We ran GGA-PBEsol on Li6TeO6 in #148 ((0001) biaxial strain, ε = +1.2%) and found that its CBM effective mass is 0.73 m0.

We ran DFT-LDA on SnHgPb4S6 in #164 and found that its CBM effective mass is 0.16 m0.

When LiNaS2 in #194 ((0001) biaxial strain, ε = -1.5%) is calculated with GGA-PBEsol, the CBM effective mass is 0.36 m0.

We ran GGA-PBEsol on MnHfSr2O6 in #87 (remark: doubtful) and found that its CBM effective mass is 0.87 m0.